Calculated properties

[SCAN] Rh₂Pt (I4/mmm): heat of formation = -0.05 eV/atom
[r²SCAN] ordered K₀.₅Li₀.₅O (P6₃/mmc): CBM effective mass = 0.55 m_0
[mBEEF] MoBiN₃ (Cmcm) (remark: doubtful: it includes the strain energy of another functional's geometry): heat of formation = 0.21 eV/atom
[rVV10] SnTe (Cmcm) (remark: doubtful: it relaxed to a cell whose proportions differ from the given one's by over 8%; without LO-TO splitting): highest-frequency Γ mode without LO–TO splitting = 175 1/cm
[GAM] HfCdN₂ (R3̄m): CBM effective mass = 0.17 m_0
[vdW-DF] In₃Ru (P4₂/mnm), +1.6% [110] uniaxial strain: mean atomic volume = 24.9 Å³ per atom
[r²SCAN] InGeGaTe₃ (Fmm2): mean atomic volume = 28.2 Å³ per atom
[r²SCAN] Al₇NP₃As₃ (R3m): CBM effective mass = 0.26 m_0
[HSE06] NiBa₂SeO₆ (Fm3̄m) (remark: not the ground state): magnetization M = 0.20 μB per atom
[HSE06] Ga₃InP₂Sb₂ (P4̄m2): calculated VBM–CBM gap = 0.74 eV
[r²SCAN] Cr3Si-type RhNb₃, +0.5% [110] uniaxial strain: minimum optical phonon frequency ω_min at the Γ point (imaginary modes negative) = 108.5 1/cm
[r²SCAN] MnP-type PtSi, shear strain of +2.25% between the [010] and [100] directions (remark: without LO-TO splitting): highest-frequency Γ mode without LO–TO splitting = 411 1/cm
[SevenNet-l3i5 (machine-learned potential)] Ag₃La₂Si (Pmm2): mean atomic volume = 24.5 Å³ per atom
[WC] LiRhIn2 (Fm-3m): mean atomic volume = 16.7 Å³ per atom
[GGA-PBEsol] GaKF₄ (P4/mmm): minimum optical phonon frequency ω_min at the Γ point (imaginary modes negative) = -30.34 1/cm
[PET-MAD-S 1.6 (machine-learned potential)] ZnV₅ (Cmmm): mean atomic volume = 13.3 Å³ per atom
[r²SCAN] La3In2 (I4/mmm) (remark: doubtful: it relaxed to a cell whose proportions differ from the given one's by over 8%): directionally averaged bare plasma frequency = 3.707 eV, basal-plane Drude plasma energy ħω_p = 4.161 eV, c-axis Drude plasma frequency = 2.568 eV, direction-averaged ρλ = 14.56 10⁻¹⁶ Ω m², resistivity–mean free path product in the basal plane = 11.42 10⁻¹⁶ Ω m², ρ0λ along c = 32.32 10⁻¹⁶ Ω m²
[GGA-PBEsol] InZrSi₂ (P4/mmm): heat of formation = -0.18 eV/atom
[r²SCAN] Ti₂Ba₃S₆ (I4/mmm), +1% biaxial (001) strain at constant perpendicular cell length (remark: doubtful: the k-mesh, or the interpolation on it, may be too coarse): minimum optical phonon frequency ω_min at the Γ point (imaginary modes negative) = -119.3 1/cm
[PBE0] ordered Sn₀.₆Si₀.₃Ge₀.₁ (R3m), under an applied pressure of 4.5 GPa: mean atomic volume = 27.0 Å³ per atom
[rMS-RPBEl] Hf2Pt3Al (R-3m): electronic density of states near the Fermi level (within about 0.2 eV) = 0.817 states/eV per atom
[r²SCAN] TiZnF₆ (R3̄) (remark: doubtful: two programs disagree under PBEsol): average κL at room temperature = 3.631 W/m-K, lattice contribution to the thermal conductivity normal to the c axis at room temperature = 3.259 W/m-K, c-axis lattice thermal conductivity at room temperature = 4.376 W/m-K, isotropic average of the lattice thermal conductivity tensor at room temperature in the absence of isotopic disorder = 3.641 W/m-K
[PET-OMAD-S (machine-learned potential)] ZnSc₆GeN₈ (P4̄2m): c44 = 58.41 GPa, polycrystalline Poisson's ratio ν (Hill average) = 0.358, vL (polycrystal) = 7.140 km s⁻¹, aggregate shear-wave velocity VS = 3.354 km s⁻¹, Debye temperature from elastic constants = 472.2 K
[HSE06] antiperovskite SnCa₃O (Pm3̄m): calculated minimum direct band gap = 0.392 eV
[r²SCAN] NaBC (P6₃/mmc), +3% (0001) biaxial strain: mean atomic volume = 10.0 Å³ per atom
[SevenNet-l3i5 (machine-learned potential)] MnCo7 (Fm-3m): bulk modulus K = 153 GPa
[PET-OMAD-S (machine-learned potential)] ordered Mg₀.₇₅Zn₀.₂₅Se (R3̄m) (remark: without LO-TO splitting): highest-frequency Γ mode without LO–TO splitting = 316 1/cm
[HSE06] Cu2HgBr2I2 (P1): calculated minimum direct band gap = 1.789 eV
[HSE12s] MnRh (Pm3̄m) (remark: doubtful; without LO-TO splitting): highest-frequency Γ mode without LO–TO splitting = 219 1/cm
[GGA-PBEsol] CaSrNCl (P6₃mc): bulk modulus K = 58 GPa
[r²SCAN] Al₃PO₇ (R3m): mean atomic volume = 10.1 Å³ per atom
[GGA-PBEsol] wurtzite BeO, under an applied pressure of 2 GPa (remark: without LO-TO splitting): highest-frequency Γ mode without LO–TO splitting = 878 1/cm [measured: BeO (bromellite, P63mc) at ambient pressure: highest zone-centre phonon = 1097 cm⁻¹ (Raman)]